First-principles data

Ge2 Li1 Te3 (Pnma)
functional: r²SCAN+rVV10
shear modulus: 18 GPa
elastic modulus: 46 GPa

Ta4CN (C2/m), (111) surface
functional: the study of adsorption in HSE06 (starting from r²SCAN's structures)
H adsorption energy (HSE06): -1.13 eV
N adsorption energy (HSE06): -2.49 eV
hydrogen adsorption energy minus nitrogen adsorption energy with the HSE06 hybrid functional: 1.36 eV

Cu2MgGeSe2S2 (C2)
functional: DFT (r2SCAN)
ρ: 4.44 g/cm^3
E_hull (compound itself excluded from the hull): 29 meV/atom
E_coh per atom: 3.69 eV/atom

Ba3 O9 Ru2 Sr1 (C2/c), (021) surface
functional: r²SCAN+rVV10
remark: may be polar
γ_surf: 1.1 J/m²

TaRu3 (Pm-3m), (111) surface
functional: DFT (r2SCAN)
γ_surf: 2.5 J/m²

Ge1 Hg1 S4 Zn1 (I-4)
functional: DFT (r2SCAN)
net spin moment: 0.0 μ_B/atom

Hf1 Re1 Ti1 (P4/nmm)
functional: DFT (r2SCAN)
remark: the magnetic order is undecided
net spin moment: 0.4 μ_B/atom

Cu2 Ge1 Hg1 Se2 Te2 (C2), (100) surface
functional: r²SCAN+rVV10
ionization potential (IP): 4.9 eV

C3 Nb1 Ti5 (C2/m), (001) surface
functional: DFT (r2SCAN)
γ_surf: 2.7 J/m²

Ba4 Ni1 O12 Re2 (R3m)
functional: DFT (r2SCAN)
remark: the magnetic order is undecided
maximum magnetic moment on an individual atom: 1.61 μB
saturation magnetisation μ_0M_s: 0.09 T
lowest energy among non-FM spin configurations, referenced to FM: 0.0 meV per magnetic atom

BiSb24As7S48 (Cm)
functional: r²SCAN+D4
ρ: 4.40 g/cm^3
E_hull (compound itself excluded from the hull): 14 meV/atom

Ag1 Cu1 Si1 Te4 Zn1 (I-4)
functional: DFT (r2SCAN)
bulk modulus: 52 GPa

Tm2GeO5 (Pnma)
functional: DFT (r2SCAN)
bulk modulus: 165 GPa

Ca1 La1 Na1 O6 Ru1 (Pc)
functional: DFT (r2SCAN)
bulk modulus: 107 GPa

Cr1 Cu63 (Fm-3m), treated as non-magnetic
functional: DFT (r2SCAN)
ρ: 9.18 g/cm^3
E_coh per atom: 3.85 eV/atom
density of states at the Fermi level: 0.406 per eV per atom

GeTe2 (I-42d), (100) surface
functional: the study of adsorption in HSE06 (starting from r²SCAN+rVV10's structures)
HSE06 adsorption energy of CO: -0.04 eV